With PBEsol ΔSCF on r2SCAN+rVV10 geometries, we obtain for a surface Co atom (bonded to 9 Co, and to O and C of the adsorbate; 0.1 Å above the adsorbate-free surface's top heavy atom) beside the adsorbed product of the step W(CO)5* → W(CO)4* + CO* (earlier: W(CO)6 dissociates at its bond to CO) on pristine Co(0001) (coverage 1.19 per nm²) (remark: its lab check passed, but had no case like this; the product may have lower forms; about the mean of a spin-split line) a Co 2p3/2 binding energy shift relative to the substrate peak of -0.17 eV.